Simulation summary

Compound; Symmetry; Theory; Direction-averaged CLTE at 300 K (full QHA with r2SCAN) [×10⁻⁶ K⁻¹]; Percentage of the positive CTE contribution offset by negative-Grüneisen modes at 300 K (r2SCAN) [%]; r2SCAN lattice thermal conductivity to linear CTE ratio κ_L/α at 300 K [MW/m]
BeGaBO4; R3, No. 146; r2SCAN meta-GGA; 2.5; 12; 8.92